Computed values

Task: estimate the r2SCAN on HSE06 geometries result for the point defect C_i in monoclinic hafnium oxide (charge -1, spin 1/2, about C1 symmetry, nucleus: Hf with 7 O at 2.11 to 2.31 Å and 1 C at 2.17 Å, 2.17 Å from the atom with the most spin) (remark: this charge is never the stable one; the isotropic part lacks core polarization).
Answer: isotropic ¹⁷⁷Hf hyperfine coupling a 3.83 MHz and axial ¹⁷⁷Hf hyperfine coupling b (A∥ = a + 2b) 2.43 MHz